Crystal & Space group & Case & Functional & Remark & Result \\
\hline
amorphous SiO2 of low density & - & - & r²SCAN+rVV10 & the glass is a bond-switching model & density 1.97 g/cm^3 \\
atomic F adlayer on Si-terminated hexagonal MoSi$_2$(10$\bar{1}$1) & - & A = 1.07 nm² & RPBE//rev-vdW-DF2 & not checked against measurements; the surface itself rearranges; lies above a mixture of thinner and denser layers in rev-vdW-DF2 & average formation energy per adsorbate at a coverage of 5.6 nm⁻², relative to gas-phase F$_2$ -3.68 eV \\
gas-phase reaction Sb(vinyl)Cl2 → SbCl2 + vinyl & - & - & a collision-limit estimate on ωB97M-V//PBE0-D3(BJ) & not checked against measurements & maximum possible log10 k∞ at 200 °C, k∞ in s⁻¹ -11.2; maximum possible log10 k∞ at 300 °C, k∞ in s⁻¹ -6.0; maximum possible log10 k∞ at 400 °C, k∞ in s⁻¹ -2.3 \\
fcc rhodium metal & - & Ni–vacancy pair (NiRh–VRh), lowest-energy state along the hop path & PBEsol & - & site-projected magnetic moment at the solute, μ$_{solute}$ 0.0 μB; change in total magnetic moment due to the defect 0.0 μB \\
Mg and Hf co-doped wurtzite Al$_{0.67}$Sc$_{0.33}$N (2.08% and 2.08% of cation sites, respectively) & - & stress-free, Al$_{30}$Sc$_{16}$HfMgN$_{48}$ SQS supercell, one configuration & r²SCAN+rVV10 & - & c-axis longitudinal speed of sound under open-circuit conditions 8.48 km s⁻¹ \\
amorphous InGaZnO4 (cooled at 3 K/ps) & - & O atom (bonded to 2 In and 1 Ga at 1.84 to 2.15 Å), defect-free, quenched sample 3 & r²SCAN with semicore states & such values missed their lab check; a learned potential made the glass & ¹⁷O QCC (C_Q) 5.21 MHz \\
heavily sulfur-doped InP (F-43m, 1.2×10²¹ dopant atoms/cm³ on 6.25% of the phosphorus sites) & - & neutral dopants in a periodic supercell, lattice constants fixed at the undoped r2SCAN+rVV10 values, without SOC & TASK on r²SCAN geometries & not checked against measurements & rms electron–impurity matrix element times supercell volume at momentum transfer 1.07 Å⁻¹, 0.81 eV from the band edge 56 eV Å³ \\
gaseous HNO3 & - & name: nitric acid & ωB97M-V//ωB97X-D3(BJ) & not checked against measurements & adiabatic IE to a weakly bound cationic complex of fragments 11.23 eV; adiabatic electron affinity EA_ad (pronounced bond stretching in the anion) 0.80 eV \\
unmodified molybdenum (110) & - & ordered monolayer of the sulfonic acid C12H26O3S (R-SO3H → RSO3* + ½ H2, R = dodecyl), 4.09 molecules/nm², 2 per cell & optB88-vdW on rev-vdW-DF2 geometries & not checked against measurements; noisy by about 0.05 eV & substrate workfunction (WF) before SAM deposition 4.85 eV \\
polar o-phase of HfO$_2$ (Pca2₁) & - & biaxial strain +1% in the (011) film plane, domain-wall-free switching through Pbcm with oxygen anions penetrating the cation planes & HSE06 on r²SCAN+rVV10 geometries & - & calculated E$_g$ (at the transition state) 5.9 eV \\
an isolated pair of neutral Cr and Rh atoms & - & lowest electronic state found, positive if the Rh end is positive & scalar-relativistic r²SCAN & - & electric dipole moment at an internuclear distance of 1.2 Å -0.62 D; electric dipole moment at an internuclear distance of 1.3 Å -0.73 D; electric dipole moment at an internuclear distance of 1.4 Å -0.80 D; electric dipole moment at an internuclear distance of 1.5 Å -0.94 D; electric dipole moment at an internuclear distance of 1.6 Å -0.34 D; electric dipole moment at an internuclear distance of 1.8 Å -0.64 D \\
amorphous Hf2Si2O5N2 & - & reaction Si-O + HF → Si-F + H-O of one molecule with one Si-O bond, at one 1.6 Å bond picked for a low transition state, with the attacked Si bonded to 3 O and 1 N, and the leaving O to 1 Si and 1 Hf at an angle of 137° to the bond & transition-state theory on r²SCAN+rVV10 & not checked against measurements; a learned potential made the glass; other bonds change too; the search is unsure in glasses with a metal; the highest of 2 saddles; the attacked bond doesn't fully break; no tunnelling or back reaction & log10(r/s⁻¹) for the per-bond rate r at 400 °C and an equilibrium gas pressure of 1 bar 8.7; log10(r/s⁻¹) for the per-bond rate r at 900 °C and an equilibrium gas pressure of 1 bar 7.3 \\
gaseous MnCpF & - & name: (cyclopentadienyl)fluoromanganese & ωB97X-D3(BJ) & - & Hirshfeld charge on Mn 0.52 e; Cp ligand charge (Hirshfeld) -0.15 e; Hirshfeld charge on F -0.37 e; Hirshfeld atomic spin population of manganese 4.60; total Hirshfeld spin population of the C5H5 fragment 0.27; Hirshfeld atomic spin population of fluorine 0.12 \\
polar orthorhombic (Pca21) ZrO$_2$ with Ga on 3.12% of the cation sites and F on 1.56% of the anion sites & - & fully relaxed, one Zr$_{31}$GaO$_{63}$F SQS, uniform switching through the tetragonal P4_2/nmc structure & LDA & not checked against measurements & ferroelectric switching energy barrier 35.2 meV per formula unit; energy of the switched state relative to the initial state, with the dopant sites unchanged 11.9 meV per formula unit; P$_s$ = ΔP/2 along the c axis 52.9 μC/cm² \\
hexagonal close-packed ruthenium metal & - & interstitial B (B$_\text{i}$) diffusion, path: the lowest for long-range travel along one line & RPBE & the same calculation in PBEsol missed its lab check & migration volume ΔV$_m$ = ∂E$_m$/∂P 2.2 Å^3; rate of change of the diffusion barrier with equibiaxial tensile strain in the (001) plane -283 meV/%; dE_m/dε (uniaxial stress ∥ [100], tensile ε > 0) -105 meV/% \\
gas-phase reaction BH3(NMe3) → BH3 + NMe3 & - & - & a collision-limit estimate on ωB97M(2)//PBE0-D3(BJ) & not checked against measurements & maximum possible log10 k∞ at 200 °C, k∞ in s⁻¹ 1.0; maximum possible log10 k∞ at 300 °C, k∞ in s⁻¹ 4.0; maximum possible log10 k∞ at 400 °C, k∞ in s⁻¹ 6.1 \\
amorphous In-Ga-Zn oxide (In:Ga:Zn = 3:1:2) & - & O atom (bonded to 3 In and 1 Zn at 1.99 to 2.31 Å), defect-free, quenched sample 7 & r²SCAN with semicore states & such values missed their lab check; a learned potential made the glass & ¹⁷O QCC (C_Q) 2.67 MHz \\
amorphous Ga-Zn oxide (Ga:Zn = 2:1) & - & H atom (of a hydroxyl; nearest O at 1.000 and 1.75 Å; its O has Ga at 1.95 Å (which has 5 O), Zn at 2.10 Å (4 O), Zn at 2.10 Å (5 O)) at interstitial H (charge +1; as a hydroxyl; nearest metals Ga at 2.4 Å, Zn at 2.5 Å, Zn at 2.5 Å, Ga at 2.7 Å and Ga at 2.8 Å) & r²SCAN & such values missed their lab check, which had only other elements; a learned potential made the glass & quadrupolar coupling C_Q(²H) 0.193 MHz; electric-field-gradient (EFG) asymmetry η 0.05 \\
dinickel boride & I4/mcm & DFT-r2SCAN optimised crystal structure & LAK + Boltzmann transport with a constant relaxation time & the same calculation in r2SCAN missed its lab check on Hall coefficients for a constant mean free path & ordinary Hall coefficient for B ∥ a and ω$_{cτ}$ ≪ 1 at 295 K (R$_H$ < 0 for electrons) 1.28 ×10⁻¹⁰ m³/C; initial slope dρ_H/dB of the ordinary Hall resistivity at 295 K for B ∥ c (negative if electron-like) -0.602 ×10⁻¹⁰ m³/C; 295 K ordinary Hall coeff. (low field, avg. over directions, − for electrons, + for holes) 0.650 ×10⁻¹⁰ m³/C \\
interstitial Mg atom in a-SiOₓ (x = 1.5) & - & q = 0, mean over supercells & r²SCAN & the glass is a bond-switching model; charge or spin leaves the guest in some cells; an electronic state is unsure & transition-state total magnetic moment for migration 0 μB; shortest interatomic distance to Mg at the migration transition state 2.17 angstrom; host strain energy at the saddle point of the hop 1.91 eV \\
initially bare Ni(111), after adsorbing 14.4 S per nm² & - & 0.62 nm² cell & r²SCAN+rVV10 & a rebuilt layer, which a real surface needn't reach & mean Bader charge of lifted surface Ni bonded to 3 S from the added atoms, before modification -0.04 e; average Bader charge after modification on lifted surface Ni bonded to 3 added S 0.43 e; avg. d(Ni–Ni) of intact backbonds before modification (lifted surface Ni bound to 3 added S) 2.450 angstrom; avg. d(Ni–Ni) of intact backbonds after modification (lifted surface Ni bound to 3 added S) 2.610 angstrom \\
adsorbate-free Si(001)-(2×1) strained biaxially by +3.0% in the surface plane & - & reaction PH3(g) → PH2* + H* (dissociative adsorption) at the two atoms of one dimer (bare Si and bare Si), surface supercell of 2.51 nm² & rev-vdW-DF2//r²SCAN+rVV10 & r2SCAN+rVV10 missed its lab check on barriers & activation energy from the adsorbed state 0.63 eV; relative energy of the transition state (zero = separated reactants) -0.51 eV; reverse barrier 1.70 eV \\
water attack on cluster-modeled SiGe (GeH(OH)$_2$-SiH$_3$) with Ge-Si bond rupture in aqueous solution & - & extra explicit H2O: 3, medium: pure water, mechanism: direct with no adduct & PBE0-D3(BJ)/SMD//B3LYP-D4 & this method missed its lab check & Gibbs free energy of the reactant complex relative to the separated reactants at 25 °C 7.5 kJ/mol; ΔG$_{TS1}$ vs. isolated reactants (Ge-O forms, Ge-Si breaks, H transfer, 25 °C) 156.1 kJ/mol; ΔG(separated reactants → intermediate) at 25 °C, with the bond cleaved and a new substituent on the central atom 146.6 kJ/mol; ΔG of the product complex vs. separated reactants (25 °C) -2.7 kJ/mol \\
interstitial O in amorphous In-Ga-O with an In/Ga atomic ratio of 2/1 & - & O_a–O_b peroxo species when q = 0, r(O_a–In) = 2.26, 2.35 Å, r(O_b–Ga) = 1.93 Å, r(O_b–In) = 2.21, 2.40 Å & HSE06 (relaxed in HSE06) & a learned potential made the glass; not checked against measurements, and a related check on crystals missed; one site in one model; includes a lasting rearrangement of the glass & effective two-electron correlation energy (U_eff) -0.27 eV \\
hydrogenated amorphous silicon carbide (SiC:H) with 42% H (modelled as Si40C44H60) & - & reaction Si-C + H2 → Si-H + H-C of one molecule with one Si-C bond, at one 1.88 Å bond picked as typical, with the attacked Si bonded to 1 H and 3 C, and the leaving C to 2 H and 2 Si at angles of 108°, 111° and 112° to the bond & PBE0-D3(BJ) on r²SCAN+rVV10 geometries & not checked against measurements; the glass is a bond-switching model & ΔE(free molecule + empty glass → pre-reaction complex) 0.14 eV \\
P_Si in NiSi(010) (Ni/Si-terminated, site depth 5.0 Å) & - & axis convention b < a < c & RPBE on rescaled rev-vdW-DF2 geometries & the same calculation in rev-vdW-DF2 missed its lab check on pure metals & substitutional impurity formation energy (μ_P set by gaseous PH$_3$ minus 3/2 H$_2$, μ_Si by bulk solid Si) 0.30 eV \\
the reaction CHCH(CH)O* + O* → CHCH(C)O* + OH* on Ir(211) & - & - & harmonic transition-state theory on RPBE//rev-vdW-DF2 & - & log10 of the forward rate constant in s⁻¹ at 200 °C, per site at unit coverages -5.4; log10 of the forward rate constant in s⁻¹ at 300 °C, per site at unit coverages -2.2; log10 of the forward rate constant in s⁻¹ at 400 °C, per site at unit coverages 0.1; log10 k$_b$ (s⁻¹ per site, unit coverages) at 300 °C -1.4 \\
an isolated pair of neutral In and Pb atoms & - & lowest electronic state found, relative to the separate atoms & scalar-relativistic ωB97M-V & not checked against measurements; lacks spin-orbit coupling, which matters here & pair interaction energy at an interatomic distance of 1.2 Å 146.2 eV; pair interaction energy at an interatomic distance of 1.3 Å 94.72 eV; pair interaction energy at an interatomic distance of 1.4 Å 61.54 eV; pair interaction energy at an interatomic distance of 1.5 Å 40.13 eV; pair interaction energy at an interatomic distance of 1.6 Å 26.17 eV; pair interaction energy at an interatomic distance of 1.8 Å 10.86 eV \\
slab model of the tetragonal Hf$_{0.5}$Zr$_{0.5}$O$_2$ (110) surface (P42/nmc, free-standing, 6 cation layers) & - & indexed on a 3.6 × 3.6 × 5.2 Å cell, Hf and Zr in alternate planes, in-plane lattice relaxed, with areas as cut, bare & one-shot HSE06 on r²SCAN+rVV10 orbitals and geometries & not checked against measurements; the k-mesh can miss a band edge & EA (bulk band edge, mean of both faces) 2.95 eV \\
the gas-phase reaction MoOCl3 + NH3 → MoOCl2(NH2) + HCl & - & - & PBE0-D3(BJ) & not checked against measurements; the saddle lies below the separated products; the barrier from the reactants' complex may be much higher & ΔH‡ (298 K), one step, relative to separated reactants 33.2 kJ/mol; entropic term ΔS‡ of the one-step barrier at 298 K and 1 bar, measured from separated reactants -154 J/(mol K) \\
amorphous gallium-zinc oxide (5:1 Ga:Zn) & - & O atom (bonded to 2 Ga and 1 Zn; 1.90 Å from the defect) at interstitial H (charge +1; as a hydroxyl; nearest metals Ga at 2.3 Å, Ga at 2.4 Å, Ga at 2.5 Å, Ga at 2.5 Å and Ga at 3.1 Å) & r²SCAN & such values missed their lab check; a learned potential made the glass & ¹⁷O QCC (C_Q) -4.56 MHz; electric-field-gradient (EFG) asymmetry η 0.34 \\
H$_2$O$_2$-induced oxidation in water of the Ge–Sn linkage in a GeF$_3$–SnH$_3$ cluster representing GeSn & - & stepwise oxidation mechanism, 3 additional explicit waters, etchant concentration 1 mol/L & ωB97M-V/SMD//B3LYP-D4 & this method missed its lab check; the vibrations don't confirm a saddle & E$_{el}$(TS1, Sn-O formation) − E$_{el}$(separated reactants) -16.6 kJ/mol \\